1. AcMg2Cu(010) slab in Cmcm, No. 63: DFT-r2SCAN surface energy γ 0.86 J/m²
2. BiSbTeSe2 in R3m, (0001) surface: r²SCAN+rVV10 surface energy γ 0.18 J/m²
3. VFe(311) slab in Fd-3m, No. 227: DFT-r2SCAN surface energy γ 2.51 J/m²
4. SrPd4Sb2(100) slab in P4_2/mnm, No. 136: DFT-r2SCAN surface energy γ 0.93 J/m²
5. GdIr in Cmcm, (101) surface: DFT-r2SCAN surface energy γ 1.27 J/m²
6. La6CoHg2 in Amm2, (013) surface, no spin: DFT-r2SCAN surface energy γ 0.81 J/m²
7. HfMoZn4(311) slab in F-43m, No. 216: DFT-r2SCAN surface energy γ 1.97 J/m²
8. Sn6Te5(10-1) slab in C2/m, No. 12: r²SCAN+rVV10 (remark: perhaps lowered by a distortion) surface energy γ 0.28 J/m²
9. MnRhSb6(100) slab in C2/m, No. 12: DFT-r2SCAN surface energy γ 0.68 J/m²
10. pyrite-type GeO2(201) slab: DFT-r2SCAN surface energy γ 1.12 J/m²
11. Sn6S5(021) slab in C2/m, No. 12: r²SCAN+rVV10 surface energy γ 0.28 J/m²